Simulation summary

Crystal; Space group; experiment; Functional; Maximum local magnetic moment [μ_B]; Magnetization [T]; abs(P(EF)) [%]; min(E_non-FM) − EFM [meV per magnetic atom]
rock-salt europium(II) telluride; -; ordered moment 6.94 μB (NaCl type, for Eu, extrapolated to 0 K); r2SCAN+D3; 6.89; 1.18; 100; 10
YZr3S6; P6322; -; GGA-PBE; 0.33; 0.11; 13; 5